1. monoclinic (P21/c) Hf0.5Zr0.5O2 with La on 6.25% of the cation sites and Ta on 6.25% of the cation sites, stress-free, one quasi-random Hf14Zr14La2Ta2O64 cell: DFT-LDA mean static dielectric constant at fixed strain 19.8, ε_min^S (static, smallest principal value) 16.0, intermediate principal clamped static permittivity ε^S 20.7, highest principal component of the static clamped-strain permittivity 22.7
2. (111)-stacked superlattice of perovskite-structured SrTiO3 and CaZrO3, 1 and 1 cation planes in turn, stress-free, space group Pc, pseudocubic axes a ≤ b ≤ c, single domain at 0 K and fixed strain: DFT (PBEsol) (remark: the same calculation in r2SCAN+rVV10 missed its lab check; the cell is polar, so this may be a frozen ferroelectric's response; omits the quantum motion that keeps real SrTiO3 non-polar) mean static dielectric constant ε0 65.8, out-of-plane εs 64.2, static k-value in the a direction 72.3, b-axis static dielectric constant 62.6, c-axis static dielectric constant 62.6
3. LaAlO3 crystallized in a perovskite lattice, -3% biaxially strained (001) film, I4/mcm structure, pseudo-cubic axes a ≤ b, single-domain fixed-strain response at 0 K: DFT (PBEsol) (remark: not checked against measurements) mean static dielectric constant ε0 23.7, static out-of-plane permittivity 30.2, static k-value in the a direction 20.5, b-axis static dielectric constant 20.5, c-axis static dielectric constant 30.2
4. monoclinic (P21/c) ZrO2 with Ce on 6.25% of the cation sites, the dopants successively filling adjacent cation planes perpendicular to the polar phase's b axis, fully relaxed Zr30Ce2O64 supercell: DFT (PBEsol) mean static dielectric constant at fixed strain 21.5, ε_min^S (static, smallest principal value) 17.8, intermediate principal clamped static permittivity ε^S 22.4, highest principal component of the static clamped-strain permittivity 24.4
5. ZrO2:Ca (3.12 cat%) in the monoclinic P21/c phase with compensating V_O on 1.56% of sites, epitaxial constraint: polar phase (111), biaxial strain +2%, orientation of lowest energy for this phase, 1 SQS, Zr31CaO63: r²SCAN+rVV10 (remark: not checked against measurements) mean static dielectric constant at fixed strain 21.0, static permittivity normal to the film at fixed strain, with its long axis at about 55° to the film's normal, its twofold axis at about 55° to the film's normal and the normal within its obtuse angle 22.0, average high-frequency dielectric constant ε∞ 4.96, ε_min^S (static, smallest principal value) 18.1, intermediate principal clamped static permittivity ε^S 22.1, highest principal component of the static clamped-strain permittivity 22.8
6. La,Cl-codoped t-ZrO2 (P42/nmc) with 3.12% La on the cation sublattice and 1.56% Cl on the anion sublattice, zero external stress, random alloy modelled by one Zr31LaO63Cl SQS: HSE06 hybrid DFT (remark: the same calculation in r2SCAN+rVV10 missed its lab check; the tetragonal cell is distorted, and is tetragonal only on average; functionals disagree widely) mean static dielectric constant at fixed strain 27.8, ε_min^S (static, smallest principal value) 18.3, intermediate principal clamped static permittivity ε^S 32.1, highest principal component of the static clamped-strain permittivity 33.1
7. Ti-site co-substituted CaTiO3 perovskite (1 Sc + 1 Nb, 8-f.u. cell), stress-free P1 cell, most stable ordering found, pseudocubic frame with a ≤ b ≤ c, single-domain state at 0 K, strain held fixed: DFT-LDA (remark: the same calculation in r2SCAN+rVV10 missed its lab check; the cell is polar, so this may be a frozen ferroelectric's response; r2SCAN+rVV10 overestimates undoped CaTiO3's permittivity) mean static dielectric constant ε0 188, static k-value in the a direction 161, b-axis static dielectric constant 176, c-axis static dielectric constant 226
8. P42/nmc tetragonal ZrO2 containing 6.25% aluminum and 6.25% tantalum on the metal sites, epitaxial constraint: polar phase (001), biaxial strain -2%, orientation of lowest energy for this phase, 1 SQS, Zr28Al2Ta2O64: r2SCAN meta-GGA (remark: the same calculation in r2SCAN+rVV10 missed its lab check; the tetragonal cell is distorted, and is tetragonal only on average) mean static dielectric constant at fixed strain 36.9, out-of-plane static dielectric constant (constant strain, c axis in plane) 50.5, ε_min^S (static, smallest principal value) 18.5, intermediate principal clamped static permittivity ε^S 40.6, highest principal component of the static clamped-strain permittivity 51.8
9. tetragonal (P42/nmc) Hf0.5Zr0.5O2 with La on 3.12% of the cation sites, Y on 3.12% of the cation sites and compensating vacancies on 1.56% of the O sites, stress-free, one quasi-random Hf15Zr15LaYO63 cell: r2SCAN meta-GGA (remark: the same calculation in r2SCAN+rVV10 missed its lab check; the tetragonal cell is distorted, and is tetragonal only on average; the cell is held, and may deform if free; linear only in small fields) mean static dielectric constant at fixed strain 42.0, ε_min^S (static, smallest principal value) 20.8, intermediate principal clamped static permittivity ε^S 48.9, highest principal component of the static clamped-strain permittivity 56.3
10. rutile TiO2 with 2 Al for Ti and 1 O vacancy in 8 formula units, lowest arrangement found, (101) film clamped to the lattice of SnO2, space group P1, the ideal rutile cell's axes, single domain at 0 K and fixed strain: r²SCAN+rVV10 with PBEsol's Born charges and ε∞ (remark: this method missed its lab check; the cell is polar, so this may be a frozen ferroelectric's response; undoped rutile TiO2 comes out much too soft) mean static dielectric constant ε0 63.0, static out-of-plane permittivity 74.6, static k-value in the a direction 36.1, b-axis static dielectric constant 40.2, c-axis static dielectric constant 113
11. P42/nmc tetragonal HfO2 containing 6.25% barium and 6.25% molybdenum on the metal sites, zero external stress, random alloy modelled by one Hf28Ba2Mo2O64 SQS: r2SCAN meta-GGA (remark: the same calculation in r2SCAN+rVV10 missed its lab check; the tetragonal cell is distorted, and is tetragonal only on average) mean static dielectric constant at fixed strain 33.9, ε_min^S (static, smallest principal value) 23.1, intermediate principal clamped static permittivity ε^S 37.4, highest principal component of the static clamped-strain permittivity 41.3
12. polar orthorhombic (Pca21) HfO2 with Ca on 3.12% of the cation sites and compensating vacancies on 1.56% of the O sites, (001) film, εxx = εyy = -2%, single SQS cell (Hf31CaO63): DFT-LDA (remark: not checked against measurements) mean static dielectric constant at fixed strain 19.9, out-of-plane static dielectric constant at fixed strain 21.0, average high-frequency dielectric constant ε∞ 5.11, ε11^S (static, a = long axis) 17.7, ε22(0), electronic plus ionic, at fixed strain 20.9, εcc(0) at fixed strain, c being the polar axis 21.0
13. monoclinic Hf0.5Zr0.5O2 (P21/c) alloyed with Ti at 6.25% of the metal sites, epitaxial constraint: polar phase (001), biaxial strain -2%, orientation of lowest energy for this phase, 1 SQS, Hf15Zr15Ti2O64: DFT-LDA (remark: not checked against measurements) mean static dielectric constant at fixed strain 18.6, clamped static out-of-plane κ for the long axis along the film normal and the 2-fold axis in the film plane 15.5, average high-frequency dielectric constant ε∞ 5.32, ε_min^S (static, smallest principal value) 15.2, intermediate principal clamped static permittivity ε^S 19.7, highest principal component of the static clamped-strain permittivity 21.0
14. tetragonal (P42/nmc) HfO2, clamped to the polar phase's (111) plane at -3% biaxial strain, in its own lowest orientation: DFT-LDA (remark: the same calculation in r2SCAN+rVV10 missed its lab check; the tetragonal cell is distorted, and is tetragonal only on average) mean static dielectric constant at fixed strain 20.4, static ε^S33 in the film frame, fourfold axis at ~55° to the film normal 12.7, ε_min^S (static, smallest principal value) 12.4, intermediate principal clamped static permittivity ε^S 16.4, highest principal component of the static clamped-strain permittivity 32.4
15. polar orthorhombic (Pca21) Hf0.5Zr0.5O2 with Ca on 3.12% of the cation sites and compensating vacancies on 1.56% of the O sites, (111) film, εxx = εyy = 0%, single SQS cell (Zr16Hf15CaO63): DFT (PBEsol) (remark: not checked against measurements) mean static dielectric constant at fixed strain 24.4, out-of-plane static dielectric constant at fixed strain 24.7, average high-frequency dielectric constant ε∞ 5.26, ε11^S (static, a = long axis) 21.2, ε22(0), electronic plus ionic, at fixed strain 26.2, εcc(0) at fixed strain, c being the polar axis 25.6
16. rutile cell of 8 TiO2 formula units in which silicon replaces 1 of the titanium atoms, (110)-oriented film under -2% biaxial strain, space group C2/m, axes of the ideal rutile cell with a ≤ b, single domain, 0 K, constant strain: DFT (PBEsol) (remark: the same calculation in r2SCAN+rVV10 missed its lab check; for one orientation of the dopants; undoped rutile TiO2 comes out much too soft) mean static dielectric constant ε0 54.7, static out-of-plane permittivity 64.2, static k-value in the a direction 52.5, b-axis static dielectric constant 52.5, c-axis static dielectric constant 59.0
17. rutile TiO2 with 2 Sc for Ti and 1 O vacancy in 8 formula units, lowest arrangement found, (001) film at 0% biaxial strain, space group Imm2, the ideal rutile cell's axes a ≤ b, single domain at 0 K and fixed strain: DFT-LDA (remark: the same calculation in r2SCAN+rVV10 missed its lab check; undoped rutile TiO2 comes out much too soft) mean static dielectric constant ε0 37.6, static out-of-plane permittivity 39.0, static k-value in the a direction 37.0, b-axis static dielectric constant 37.0, c-axis static dielectric constant 39.0
18. m-phase ZrO2 (P21/c) containing lanthanum at 12.5% and niobium at 12.5% of all cations, zero external stress, random alloy modelled by one Zr24La4Nb4O64 SQS: HSE06 hybrid DFT mean static dielectric constant at fixed strain 26.7, ε_min^S (static, smallest principal value) 18.5, intermediate principal clamped static permittivity ε^S 24.3, highest principal component of the static clamped-strain permittivity 37.3
19. tetragonal (P42/nmc) Hf0.5Zr0.5O2 with Ga on 6.25% of the cation sites and compensating vacancies on 1.56% of the O sites, clamped to the polar phase's (001) plane at +1% biaxial strain, in its own lowest orientation, one quasi-random Hf15Zr15Ga2O63 cell: DFT-LDA (remark: the same calculation in r2SCAN+rVV10 missed its lab check; the tetragonal cell is distorted, and is tetragonal only on average) mean static dielectric constant at fixed strain 39.1, out-of-plane static dielectric constant (constant strain, c axis in plane) 38.6, ε_min^S (static, smallest principal value) 19.7, intermediate principal clamped static permittivity ε^S 38.3, highest principal component of the static clamped-strain permittivity 59.4
20. HfO2:Lu (12.5 cat%) in the monoclinic P21/c phase with compensating V_O on 3.12% of sites, zero external stress, random alloy modelled by one Hf28Lu4O62 SQS: DFT-LDA mean static dielectric constant at fixed strain 16.6, ε_min^S (static, smallest principal value) 14.1, intermediate principal clamped static permittivity ε^S 17.0, highest principal component of the static clamped-strain permittivity 18.5
21. monoclinic (P21/c) ZrO2 with La on 12.5% of the cation sites and compensating vacancies on 3.12% of the O sites, clamped to the polar phase's (001) plane at -2% biaxial strain, in its own lowest orientation, one quasi-random Zr28La4O62 cell: DFT-LDA (remark: not checked against measurements) mean static dielectric constant at fixed strain 23.5, clamped static out-of-plane κ for the long axis along the film normal and the 2-fold axis in the film plane 19.7, average high-frequency dielectric constant ε∞ 5.23, ε_min^S (static, smallest principal value) 18.5, intermediate principal clamped static permittivity ε^S 20.9, highest principal component of the static clamped-strain permittivity 31.0
22. P42/nmc tetragonal HfO2, In on 6.25% of cation sites, compensating O vacancies on 1.56% of O sites, epitaxial constraint: polar phase (111), biaxial strain 0%, orientation of lowest energy for this phase, 1 SQS, Hf30In2O63: DFT (PBEsol) (remark: the same calculation in r2SCAN+rVV10 missed its lab check; the tetragonal cell is distorted, and is tetragonal only on average) mean static dielectric constant at fixed strain 30.8, static ε^S33 in the film frame, fourfold axis at ~55° to the film normal 32.3, ε_min^S (static, smallest principal value) 20.2, intermediate principal clamped static permittivity ε^S 34.0, highest principal component of the static clamped-strain permittivity 38.2
23. monoclinic (P21/c) Hf0.5Zr0.5O2 with uncompensated vacancies on 1.56% of the O sites, clamped to the polar phase's (001) plane at -2% biaxial strain, in its own lowest orientation, one quasi-random Hf16Zr16O63 cell: r2SCAN meta-GGA (remark: not checked against measurements) mean static dielectric constant at fixed strain 18.0, clamped static out-of-plane κ for the long axis along the film normal and the 2-fold axis in the film plane 15.3, average high-frequency dielectric constant ε∞ 4.90, ε_min^S (static, smallest principal value) 14.9, intermediate principal clamped static permittivity ε^S 19.0, highest principal component of the static clamped-strain permittivity 20.0
24. polar orthorhombic (Pca21) ZrO2 with Y on 6.25% of the cation sites and F on 3.12% of the anion sites, zero external stress, random alloy modelled by one Zr30Y2O62F2 SQS: r2SCAN meta-GGA mean static dielectric constant at fixed strain 25.2, ε11^S (static, a = long axis) 21.3, ε22(0), electronic plus ionic, at fixed strain 27.0, εcc(0) at fixed strain, c being the polar axis 27.2